Calculated properties

Formula & Space group & Case & Theory & Remark & E$_{strain}$ [meV atom⁻¹] \\
\hline
PtCu$_{3}$Al$_{4}$ & P4/mmm & (001) biaxial strain, ε = -1.5% & PBEsol & doubtful & 1.050 \\